Formula; Space group; System; Theory; Remark; Result; observed
Ag2Ga2Te3Se; C2; -; HSE06; -; "calculated lowest direct bandgap 1.26 eV; calculated band-gap energy (incl. SOC) 1.08 eV"; -
Rb2Se3Zr; C2/c, No. 15; -; HSE06; -; calculated lowest direct bandgap 2.11 eV; -
AuHf6Mo11O48; P1, No. 1; -; HSE06; -; calculated lowest direct bandgap 2.23 eV; -
calcite-type scandium borate; -; -; HSE06; -; "calculated lowest direct bandgap 6.29 eV; theoretical density 3.44 g cm⁻³; E_hull (compound itself excluded from the hull) -20 meV/atom"; density 3.47 g/cm³ (calcite, X-ray)
LiLa4RhO8; Cmmm; -; HSE06; -; calculated lowest direct bandgap 1.86 eV; -
AgCrP2Se6; C2, No. 5; -; HSE06; -; calculated lowest direct bandgap 1.58 eV; -
orthorhombic calcium titanate; -; no spin; r2SCAN; -; calculated lowest direct bandgap 2.83 eV; CaTiO3 (orthorhombic perovskite, Pnma): smallest direct gap 3.5 eV (Gamma-Gamma, approximate)
BeTe2Zn; P-4m2, No. 115; -; HSE06; -; calculated lowest direct bandgap 2.79 eV; -
CuHg2InS4; I-4; -; HSE06; -; calculated lowest direct bandgap 0.69 eV; -
O10Sn3Ti2; Cmm2, No. 35; -; HSE06; -; calculated lowest direct bandgap 3.59 eV; -
Cu2MgSnTe4; I-42m, No. 121; -; HSE06; -; "calculated lowest direct bandgap 0.99 eV; theoretical density 5.36 g cm⁻³; E_hull (compound itself excluded from the hull) 1 meV/atom"; -
Cu3S8Ta2Tl3; C2, No. 5; -; HSE06; -; "calculated lowest direct bandgap 3.03 eV; calculated band-gap energy (incl. SOC) 2.52 eV"; -
NaY(PO4)F; C2/m; -; HSE06; -; "calculated lowest direct bandgap 7.56 eV; calculated band-gap energy (incl. SOC) 7.49 eV; theoretical density 3.88 g cm⁻³; E_hull (compound itself excluded from the hull) 4 meV/atom"; -
ordered MoTe1.5Se0.5; P3m1, No. 156; -; HSE06; -; "calculated lowest direct bandgap 1.13 eV; calculated band-gap energy (incl. SOC) 0.94 eV"; -
Ba3O6Se; R-3, No. 148; -; HSE06; -; "calculated lowest direct bandgap 4.67 eV; calculated band-gap energy (incl. SOC) 4.67 eV"; -
Cu3TbTe3; R-3, No. 148; -; HSE06; 4f levels left out; "calculated lowest direct bandgap 1.75 eV; calculated band-gap energy (incl. SOC) 0.97 eV"; -